{"formula": "HgCl", "sg": "P21/c", "expt.": "Hg2Cl2 (I4/mmm): cohesive energy 631.21 kJ/mol (enthalpy of atomisation at 298 K); Hg2Cl2 (tetragonal, I4/mmm): density 7.19 g/cm³ (298 K, X-ray density)", "xc": "r2SCAN+rVV10", "crystal density [g/cm³]": 7.47, "cohesive energy Ec [eV per atom]": 1.74}
{"formula": "FeCo3Al2", "sg": "P-3m1", "xc": "DFT-r2SCAN", "crystal density [g/cm³]": 7.02, "energy above the convex hull of competing phases [meV per atom]": 25, "cohesive energy Ec [eV per atom]": 4.75, "Fermi-level density of states [per eV per atom]": 0.34}
{"formula": "CsAgSe", "sg": "Cmcm", "xc": "DFT-PBE", "crystal density [g/cm³]": 4.53, "energy above the convex hull of competing phases [meV per atom]": 17, "cohesive energy Ec [eV per atom]": 2.67}
{"formula": "Eu2IrIn", "sg": "Fm-3m", "xc": "DFT-r2SCAN", "crystal density [g/cm³]": 10.24, "energy above the convex hull of competing phases [meV per atom]": 227, "cohesive energy Ec [eV per atom]": 3.80, "Fermi-level density of states [per eV per atom]": 1.10}
{"formula": "Li2SiAs2", "sg": "Pna21", "xc": "DFT-r2SCAN", "crystal density [g/cm³]": 3.44, "energy above the convex hull of competing phases [meV per atom]": -27, "cohesive energy Ec [eV per atom]": 3.23}
{"formula": "PbB2O3F2", "sg": "C2/m", "xc": "r2SCAN+rVV10", "crystal density [g/cm³]": 6.08, "cohesive energy Ec [eV per atom]": 5.81}
{"formula": "Ge-III", "expt.": "density 5880 kg/m³, or 5.88 g/cm³ (γ, tP12, metastable, decompressed from high pressure); Ge (Fd-3m): cohesive energy 377 kJ/mol, or 3.91 eV per atom", "xc": "DFT-r2SCAN", "crystal density [g/cm³]": 5.77, "energy above the convex hull of competing phases [meV per atom]": 177, "cohesive energy Ec [eV per atom]": 3.70}
{"formula": "TiAuAl", "sg": "F-43m", "xc": "DFT-r2SCAN", "crystal density [g/cm³]": 8.08, "cohesive energy Ec [eV per atom]": 4.41}
{"formula": "K2O2", "sg": "Cmce", "expt.": "density 2.4 g/cm³", "xc": "DFT-r2SCAN", "crystal density [g/cm³]": 2.44, "energy above the convex hull of competing phases [meV per atom]": -91, "cohesive energy Ec [eV per atom]": 3.03}
{"formula": "Ag2WS4", "sg": "I-42m", "xc": "r2SCAN+rVV10", "crystal density [g/cm³]": 5.23, "energy above the convex hull of competing phases [meV per atom]": 106, "cohesive energy Ec [eV per atom]": 4.21}
{"formula": "C15b YMgNi4", "xc": "DFT-PBE", "crystal density [g/cm³]": 6.71, "energy above the convex hull of competing phases [meV per atom]": -54, "cohesive energy Ec [eV per atom]": 4.51, "Fermi-level density of states [per eV per atom]": 0.80}
{"formula": "KB3O5", "sg": "P1", "case": "without spin polarization", "xc": "r2SCAN+rVV10", "crystal density [g/cm³]": 2.63, "cohesive energy Ec [eV per atom]": 6.37}
{"formula": "Rb3GdV2O8", "sg": "P-3m1", "xc": "DFT-PBE", "crystal density [g/cm³]": 4.13, "energy above the convex hull of competing phases [meV per atom]": -27, "cohesive energy Ec [eV per atom]": 5.55}
{"formula": "NaHfMnH6", "sg": "F-43m", "xc": "DFT-PBE", "crystal density [g/cm³]": 6.30, "cohesive energy Ec [eV per atom]": 3.06}
{"formula": "Cs4Sn5", "sg": "I4", "xc": "r2SCAN+rVV10", "crystal density [g/cm³]": 3.55, "energy above the convex hull of competing phases [meV per atom]": 158, "cohesive energy Ec [eV per atom]": 2.52}
{"formula": "Co9Ni7H4", "sg": "R3m", "xc": "DFT-r2SCAN", "crystal density [g/cm³]": 8.80, "energy above the convex hull of competing phases [meV per atom]": 55, "cohesive energy Ec [eV per atom]": 4.19, "Fermi-level density of states [per eV per atom]": 0.87}
{"formula": "Ca3La3Sb4", "sg": "I4mm", "xc": "DFT-r2SCAN", "crystal density [g/cm³]": 5.10, "cohesive energy Ec [eV per atom]": 4.06}
{"formula": "monoclinic wolframite-type CuWO4", "expt.": "CuWO4 (distorted wolframite, P-1): density 7.79 g/cm³ (single crystal, X-ray density, X-ray diffraction)", "xc": "DFT-r2SCAN", "crystal density [g/cm³]": 7.94, "energy above the convex hull of competing phases [meV per atom]": 13, "cohesive energy Ec [eV per atom]": 5.65}
{"formula": "Ca2Rh3Be", "sg": "R-3m", "xc": "DFT-r2SCAN", "crystal density [g/cm³]": 6.64, "energy above the convex hull of competing phases [meV per atom]": 43, "cohesive energy Ec [eV per atom]": 4.48, "Fermi-level density of states [per eV per atom]": 0.47}
{"formula": "Ge4AsPS4", "sg": "C2/m", "xc": "r2SCAN+rVV10", "crystal density [g/cm³]": 4.05, "energy above the convex hull of competing phases [meV per atom]": 54, "cohesive energy Ec [eV per atom]": 3.73}
{"formula": "KMgNiF7", "sg": "C2/m", "xc": "DFT-r2SCAN", "crystal density [g/cm³]": 3.44, "energy above the convex hull of competing phases [meV per atom]": 92, "cohesive energy Ec [eV per atom]": 3.94}
{"formula": "HPO3", "sg": "C2221", "expt.": "HPO3 (amorphous): density 2.176 g/cm³ (195 K, gas volumetry)", "xc": "r2SCAN+D4", "crystal density [g/cm³]": 2.47}
{"formula": "NaSr5Sn2Bi", "sg": "Imm2", "xc": "DFT-PBE", "crystal density [g/cm³]": 3.95, "energy above the convex hull of competing phases [meV per atom]": 49, "cohesive energy Ec [eV per atom]": 2.62}
{"formula": "Sn", "sg": "P43212", "expt.": "Sn (I41/amd): cohesive energy 3.12 eV per atom (heats of formation); Sn (white tin (β, body-centred tetragonal), I41/amd): density 7.3 g/cm³", "xc": "DFT-r2SCAN", "crystal density [g/cm³]": 6.36, "energy above the convex hull of competing phases [meV per atom]": 88, "cohesive energy Ec [eV per atom]": 3.17}